compound  case  functional  remark  result
interstitial H near the interface of SiO2 with Al0.25Ga0.75N of either polarity  2.4 Å into the amorphous SiO2 from interface 1, the metal face, (0001), of Al0.25Ga0.75N against SiO2, bonded to 1 O at charge +1, bonded to 1 Al + 1 Si at charge -1  r2SCAN  one site in one model; its depth differs with its charge; the same calculation in HSE06 missed its lab check  +1/-1 CTL relative to the Al0.25Ga0.75N VBM 2.19 eV
an Al dangling bond (backed by three N) with Ge in place of the Al near the interface of Si3N4 on the polar faces of Al0.25Ga0.75N  0.7 Å into the Al0.25Ga0.75N from interface 1, the metal face, (0001), of Al0.25Ga0.75N against Si3N4  HSE06  one site in one model; this method missed its lab check  +1/0 CTL relative to the Al0.25Ga0.75N VBM 1.62 eV
Al2O3/Al0.25Ga0.75N(0001) interface with a nearby aluminum vacancy  Al0.25Ga0.75N side of interface 1, the Ga-face (0001) of Al0.25Ga0.75N facing Al2O3, 3.4 Å in, 4 N neighbours  HSE06  one site in one model; the defect moves or rebonds away from this site; this method missed its lab check  +4/+3 CTL relative to the Al0.25Ga0.75N VBM 0.28 eV; E_C − E_t (+4/+3, Al0.25Ga0.75N) 3.43 eV; (+4/+3) charge transition level above the a-Al2O3 VBM 0.50 eV; energy from the +4/+3 transition level up to the amorphous Al2O3 CBM 4.94 eV